compound & space group & system & functional & remark & result \\
\hline
Ga$_{2}$SrAs$_{2}$ & No. 166 & - & DFT-r2SCAN & - & formation energy from the elements -0.78 eV per atom \\
Sc5C3N & P63mc & - & DFT-r2SCAN & - & calculated E$_{g}$ (direct) 0.213 eV \\
TaVGe & No. 139 & - & DFT-r2SCAN & - & average DOS within approximately ±0.2 eV of the Fermi level 0.766 states/eV per atom \\
OsCsF$_{6}$ & No. 166 & +0.5% uniaxial strain along [1-100] & DFT-HSE06 & doubtful & electron band mass 6.13 m_0 \\
BiAuAs & No. 198 & - & r2SCAN+SOC & - & formation energy from the elements 0.02 eV per atom \\
CoRh$_{7}$ & No. 225 & - & DFT-HSE06 & not the ground state & average DOS within approximately ±0.2 eV of the Fermi level 0.675 states/eV per atom; spin polarization near the Fermi level 4.83 %; Hill-averaged shear modulus G$_{H}$ 153.1 GPa; VRH Young's modulus 384.6 GPa; elastic stiffness coefficient c$_{11}$ 410.8 GPa; elastic stiffness coefficient c$_{12}$ 188.3 GPa \\
SnSi$_{4}$C & No. 44 & -1.2% biaxial strain in the (001) plane & DFT-r2SCAN & - & first-shell Si bond distance (max.) 2.520 Å; ε$_{zz}$ (z normal to the (001) plane) 1.061 % \\
Sn$_{2}$Pd$_{2}$Y & No. 129 & - & DFT-r2SCAN & without LO-TO splitting & highest-frequency Γ mode without LO–TO splitting 224 cm^-1 \\
TaWMo2Co12 & P-6m2 & - & PET-OMat-S (machine-learned potential) & without LO-TO splitting & highest-frequency Γ mode without LO–TO splitting 291 cm^-1 \\
LiAg$_{3}$La$_{4}$ & No. 25 & - & DFT-HSE06 & - & calculated band gap 0.00 eV \\
GaAl4P2As3 & I-4m2 & - & MACE-MPA-0 (machine-learned potential) & - & elastic stiffness coefficient c$_{44}$ 51.92 GPa; Poisson's ratio (Voigt–Reuss–Hill average) 0.306; empirical Vickers hardness estimate 5.774 GPa; longitudinal wave speed c$_{L}$ in a polycrystal 6.293 km/s; polycrystalline transverse sound velocity 3.327 km/s; elastic Debye temperature θ$_{D}$ 393.2 K \\
PbGe$_{3}$Te$_{4}$ & No. 6 & - & evGW0@r2SCAN & doubtful: the cells may differ in a second way, such as a distortion that only some of them made, so their differences needn't come from the stated change & calculated band gap 0.59 eV \\